Simulation summary

Crystal	Symmetry	System	Theory	Remark	Result
GaCuZr	P6_3/mmc	-	r²SCAN	the lattice has imaginary phonons at 295 K in one or more functionals	lattice parameter a 4.202 Å; lattice parameter c 6.460 Å
HfO2(-111) (monoclinic, clean surface)	-	surface O atom (bonded to 3 Hf, and to Hf of the adsorbate; 0.5 Å below the adsorbate-free surface's top heavy atom; one of 2 alike) beside the adsorbed product of the step Hf(NEtMe)4 → Hf(NEtMe)3* + NEtMe*, 0.76 nm⁻² coverage	PBEsol ΔSCF on r2SCAN+rVV10 geometries	its lab check passed, but had no case like this; the product may have lower forms	O 1s XPS peak position on a binding-energy scale zeroed at the adsorbate-free surface's vacuum level and calibrated with one measured line 535.65 eV; O 1s CLS relative to the substrate component 0.00 eV
gaseous Hf(vinyl)4	-	name: tetravinylhafnium	r2SCAN-D4//ωB97X-D3(BJ)	not checked against measurements	IP_vert 8.65 eV; IE_ad (rearranged cation structure) 5.37 eV; AEA 0.59 eV; vertical detachment energy (VDE) of the anion 0.90 eV
beta-Si3N4	P6_3/m	O_i, charge 0, Cs symmetry, atom: the defect's O, with 1 N and 1 Si as neighbours	r²SCAN	-	on-site force constant along the stiffest axis (all other atoms fixed) 24.2 eV/Å²; on-site force constant along the intermediate principal axis (all other atoms fixed) 14.3 eV/Å²; lowest eigenvalue of the single-atom Hessian (all other atoms frozen) 5.79 eV/Å²
a proton bound to O at the 180° domain wall on (010) in polar orthorhombic (Pca21) HfO2	-	with the tetragonal pattern reversed and the polar layers in register, which is locally Pbca, charge +1, defect at (0.25, 0.25, 0.25) of the non-polar parent's cell, 4-fold O site, one defect per 53 Å² of wall, wall moving with oxygen crossing the cation plane	PBEsol on r2SCAN+rVV10 geometries	not checked against measurements	pristine-wall migration barrier for the same area of wall 0.806 eV
In-Ga-Zn oxide (amorphous, 1:1:2 metal atomic ratio)	-	O atom (bonded to 1 In, 1 Ga and 1 Zn; 2.68 Å from the defect) at an O vacancy holding one H (charge -1; as H on metal; the missing O was bonded to 1 Ga and 2 Zn; nearest metals Zn at 1.6 Å, Zn at 1.9 Å, Ga at 2.0 Å, Zn at 2.9 Å and Ga at 3.3 Å)	r²SCAN	such values missed their lab check; a learned potential made the glass; it may ionize in a larger cell; metals trap two of the electrons, and in HSE06 such forms are almost never as stable as charge +1	oxygen-17 quadrupolar coupling C_Q 4.90 MHz; quadrupolar asymmetry parameter ηQ 0.06
H-covered Si(001)-2×1, with its top two layers of Ge	-	reaction H* + H* → H2(g) (recombinative desorption) at the two atoms of one dimer (Ge-H and Ge-H), periodic surface cell, 2.36 nm²	rev-vdW-DF2//r2SCAN+rVV10	not checked against measurements; other bonds change too; the surface rearranged as it relaxed	energy of reaction to the separated products 1.01 eV; energy change of reaction up to the adsorbed products 0.94 eV; ΔE_des of the gaseous product 0.07 eV
the gas-phase dissociation SnEt3Cl → SnEt2Cl + C2H5	-	-	PBE0-D3(BJ)//ωB97X-D3(BJ)	not checked against measurements	bond dissociation energy at 0 K 2.61 eV
ion-pair production in the gas phase (e + CF3CO → CF2CO⁺ + F⁻ + e)	-	parent molecule: trifluoroacetyl radical	PBE0-D3(BJ)//ωB97X-D3(BJ)	not checked against measurements	0 K thermochemical limit for the reaction 9.84 eV
amorphous InGaO_x (In/Ga = 2/1)	-	O atom (bonded to 3 In at 2.00 to 2.10 Å), defect-free, melt-quenched sample 2	r²SCAN	such values missed their lab check; a learned potential made the glass	oxygen-17 quadrupolar coupling C_Q 5.54 MHz; quadrupolar asymmetry parameter ηQ 0.58
AlRu	Pm-3m	free-standing wire, 1.17 nm across and running along [100],, 24 atoms per unit cell, composition Al12Ru12	PBEsol on rescaled r2SCAN geometries	functionals differ widely on its moments	density of states at the Fermi level 1.17 states/(eV atom)
gas-phase abstraction Ru(C2H5)Cp(CO)2 + OH → Ru(C2H4)Cp(CO)2 + H2O	-	-	transition-state theory with Eckart tunneling on PW6B95-D3(BJ)//ωB97X-D3(BJ)	not checked against measurements; overstated, as the saddle lies below the reactants	log10(k∞/cm³ molecule⁻¹ s⁻¹) at 100 °C -11.3; log10(k∞/cm³ molecule⁻¹ s⁻¹) at 200 °C -11.7; log10(k∞/cm³ molecule⁻¹ s⁻¹) at 300 °C -11.9; log10(k∞/cm³ molecule⁻¹ s⁻¹) at 400 °C -12.0
amorphous SiO2 with 4.1 OH per nm²	-	C atom (in a molecule with no bond to the surface; bonded to 3 H and Si; one of 3 alike) of intact adsorbed SiMe3(OEt), coverage 0.69 per nm²	r2SCAN ΔSCF on r2SCAN+rVV10 geometries	its lab check passed, but had no case like this; one small patch, and a learned potential made the glass; the surface is metastable, as it has a lower form	C 1s XPS peak position on a binding-energy scale zeroed at the adsorbate-free surface's vacuum level and calibrated with one measured line 289.46 eV
uncovered (111) face of CoSi2 with a terminal silicon–cobalt–silicon trilayer	-	Cl atom (bonded to Ta; Cl-Ta 2.36 Å) of intact adsorbed TaCl5, 0.91 nm⁻² coverage	RPBE ΔSCF on r2SCAN+rVV10 geometries	its lab check passed, but had no case like this; at best metastable, as a reacted form is lower; a charge-transfer final state, so the main line may lie higher	Cl 2p3/2 BE (vs. EF, one-point calibration to experiment) 197.81 eV
interface between hcp Os(0001) and hcp Ru(0001)	-	listed bottom to top, strain ≤ 0.6%, close-packed rows parallel	PBEsol + SOC + Landauer transport	the same calculation in r2SCAN missed its lab check; an idealized interface	specific resistance (resistance × area) 0.0893 fΩ m²; electron reflection coefficient R (mean), bottom Os side incidence 4.81 %; mean electron reflection probability for incidence from the upper Ru 18.8 %; area-normalised Landauer conductance, G/A 1.323 ×10¹⁵ S/m²
La3B2N4	Immm	structure optimized with r2SCAN, axes chosen so that c > b > a	LAK	-	average Fermi velocity 5.56 ×10⁵ m/s
bare (100) surface of TiN	-	ordered monolayer of the thiol C4H10S (R-SH → RS* + ½ H2, R = butyl), grafting density 4.48 molecules/nm², 2 per simulation cell	BEEF-vdW on rev-vdW-DF2 geometries	not checked against measurements	reaction energy per molecule relative to the uncoated surface and gas-phase molecules (negative = favorable) -1.07 eV; work function of the bare surface 3.14 eV
SiH2CH3* dissociation to CH3* + SiH2* on NbSi2(10-12)-Si	-	-	harmonic transition-state theory on rev-vdW-DF2	this method missed its lab check on barriers	200 °C forward rate constant, log10(k/s⁻¹) 0.8; 300 °C forward rate constant, log10(k/s⁻¹) 2.9; 400 °C forward rate constant, log10(k/s⁻¹) 4.4; common logarithm of the rate constant of the back reaction in s⁻¹ per site, at 300 °C and unit coverages 2.2
the reaction AlI2* → AlI* + I* on Mo(321)	-	-	harmonic transition-state theory on rev-vdW-DF2	this method missed its lab check on barriers; a bond is so stretched that an adsorbate may be little more than its pieces; no saddle, as the path falls straight to the products	200 °C forward rate constant, log10(k/s⁻¹) 12.6; 300 °C forward rate constant, log10(k/s⁻¹) 12.5; 400 °C forward rate constant, log10(k/s⁻¹) 12.4
zincblende CdS	-	Cr_Cd	HSE	-	nearest-neighbour Cr–S distance, charge state +2 2.23 Å; off-centre displacement of the Cr atom at charge +2 0.03 Å; nearest-neighbour Cr–S distance, charge state +1 2.33 Å; off-centre displacement of the Cr atom at charge +1 0.08 Å; nearest-neighbour Cr–S distance, charge state 0 2.42 Å; off-centre displacement of the Cr atom at charge 0 0.04 Å
the reaction CH2CH* + O* → C2H2* + OH* on Cu(111)	-	-	harmonic transition-state theory on r2SCAN+rVV10//rev-vdW-DF2	the same calculation in rev-vdW-DF2 missed its lab check on barriers	base-10 logarithm of the per-site forward rate constant in s⁻¹ at 200 °C and unit coverages 4.3; base-10 logarithm of the per-site forward rate constant in s⁻¹ at 300 °C and unit coverages 5.8; base-10 logarithm of the per-site forward rate constant in s⁻¹ at 400 °C and unit coverages 6.9; common logarithm of the rate constant of the back reaction in s⁻¹ per site, at 300 °C and unit coverages 0.0
bimolecular oxidative-addition reaction between W(CO)5(g) and CH4(g) producing WH(CH3)(CO)5(g)	-	-	CCSD(T)//ωB97X-D3(BJ)	the same calculation in ωB97M-V missed its lab check on transition metals' reaction enthalpies	reaction enthalpy ΔHr (298 K) 36.8 kJ/mol
amorphous AlOF	-	reaction Al* + 3 F* + 3 HCl(g) → Al vacancy + AlCl3(g) + 3 HF(g) at a top Al atom (originally bonded to 4 F and 2 O), in a rebuilt form of the surface, 1.39 nm² cell	rev-vdW-DF2//r2SCAN+rVV10	r2SCAN+rVV10 missed its lab check on which materials etch; one site of one small amorphous model	energy change of the overall reaction per etched atom 5.39 eV
isolated Ru adatom on Ti(0001) under 1.5% biaxial compressive strain	-	-	transition-state theory on RPBE with PBEsol's prefactor	not checked against measurements	hop frequency per pathway in the easiest direction at 25 °C 7.2e+07 s⁻¹; hop frequency per pathway in the easiest direction at 100 °C 5.8e+08 s⁻¹; hop frequency per pathway in the easiest direction at 250 °C 6.3e+09 s⁻¹; hop frequency per pathway in the easiest direction at 400 °C 2.3e+10 s⁻¹